surface obtained by adding 6.8 HBr units per nm² to clean Si(100) with p(2×2) dimer buckling, recoil ejection of H from the surface, H recoil perpendicular to and away from the surface, site 1.61 Å below the outermost atom, 1 H–Si surface bond, cell area 1.18 nm², 0 K | r2SCAN (remark: Bader's method divides the host's own bonds unreliably) | average Bader charge on the bonded Si neighbours prior to recoil: 1.83 e